Calculated properties

r2SCAN predicts that BaZnSb₂ [#129] ((001) biaxial strain, ε = +2.4%) has a mean atomic volume of 31.2 Å^3/atom.
BEEF-vdW gives LaGa2Si2 [P-3m1] a formation energy of -0.34 eV per atom.
HSE06 gives lead nickelate [#221] a calculated E_g of 0.00 eV.
MACE-MPA-0 (machine-learned potential) predicts that YMn₂Al₂ [#139] (remark: not the ground state; without LO-TO splitting) has a highest optical phonon frequency at Γ of 336 cm⁻¹.
PBEsol predicts that Si₅GeP₈ [#9] has a mean atomic volume of 20.1 Å^3/atom.
PBEsol+DMFT gives Hf₃Ti₅Zn₂ [#38] a largest lasting magnetic moment of any d shell in the paramagnetic regime of 0.246 Bohr magnetons, a largest equal-time local magnetic moment of any d shell of 1.686 Bohr magnetons and a mass enhancement m*/m of 1.150.
GAM predicts that TbOF [#166] has a largest local magnetic moment (spin contribution) of 5.718 Bohr magnetons.
PET-MAD-S 1.6+D3(BJ) (machine-learned potential) gives Sn₆GeSi₅ [#156] ((112̄0) biaxial strain, ε = +0.75%) a mean atomic volume of 27.6 Å^3/atom.
HSE06 gives Li₃UO₄ [#13] a calculated E_g of 3.25 eV.
AM05 gives LaMnGe [Pmmn] (spins up-down-up-down) a mean atomic volume of 21.1 Å^3/atom.
r2SCAN predicts that Hf₇ZrC₂N₂ [#25] has a formation energy of -1.09 eV per atom.
HSE06 gives SrMoS₄ [#141] a mean atomic volume of 29.3 Å^3/atom.
LDA predicts that MgCdZn₂O₄ [#160] ((112̄0) biaxial strain, ε = +1%) has a hole eff. mass (directional harmonic avg.) of 0.542 m0, a strain energy of 1.548 meV/atom and an average in-plane normal stress (+ tensile, − compressive) of 2.032 GPa.
TASK gives CsCrSb₂S₇ [#5] (↑↑↓ spin order) a magnetization M of 0.09 μ_B/atom.
PBEsol predicts that CoRuF6 [P312] has a formation energy of -1.70 eV per atom.
MACE-MPA-0 (machine-learned potential) predicts that PdNiSn [#189] has a mean atomic volume of 15.9 Å^3/atom.
PBEsol predicts that NbRuIrCu [#47] ((001) in-plane biaxial strain of +2.4%, no out-of-plane cell relaxation) has a density of states N(E) averaged over approximately E_F ± 0.2 eV of 0.939 states/eV per atom, a mean Fermi speed of 2.856 10⁵ m/s, a strain energy of 26.70 meV/atom and an average in-plane normal stress (+ tensile, − compressive) of 12.53 GPa.
r2SCAN predicts that NbTiSe₄ [#65] has a formation energy of -0.97 eV per atom.
N12 gives Sc₄Ir₂Tl [#166] a formation energy of -0.54 eV per atom.
PBEsol gives CdMnOS [#59] (AFM ↑↓↑↓) a magnetization M of 0.00 μ_B/atom.
LDA gives CdHgSSe [Ima2] a formation energy of -0.42 eV per atom.
r2SCAN gives CdScAu [#189] (using the MgScAu cell parameters) a density of states N(E) averaged over approximately E_F ± 0.2 eV of 0.743 states/eV per atom.
LDA gives weberite-type La₃NbO₇ [#62] (remark: doubtful: it includes the strain energy of another functional's geometry) a formation energy of -3.63 eV per atom.
HSE06 gives CaYFe₂O₅ [#123] an isotropic aggregate V_S of 3.566 km/s and a θ_D from elastic constants of 517.1 K.
r2SCAN predicts that Sr3Al3Si2SbO14 [P321] has a mean atomic volume of 12.8 Å^3/atom.
r2SCAN predicts that YPd₅Al₂ [#139] (at p = 20 GPa) has a ΔV/V of -9.853 %.
r2SCAN gives Ni₄ZnGaN₂ [#187] a formation energy of 0.14 eV per atom.
r2SCAN predicts that TaNiGa₂ [#123] (remark: doubtful) has a mean Fermi speed of 4.428 10⁵ m/s.
rev-vdW-DF2 gives InGaO₃ [#36] ((010) biaxial strain, ε = -1%) a strain energy of 2.054 meV/atom and an average in-plane normal stress (+ tensile, − compressive) of -2.387 GPa.
revTPSS predicts that PbHgSe₂ [#156] has a mean atomic volume of 29.9 Å^3/atom.
PBEsol predicts that LuScTe₂ [#164] has a mean atomic volume of 25.3 Å^3/atom.
EAM (force field) predicts that TiPd₂Ag₄ [#12] (at p = 10 GPa) (remark: doubtful: it relaxed to a cell whose proportions differ from the given one's by over 8%) has a mean atomic volume of 15.4 Å^3/atom.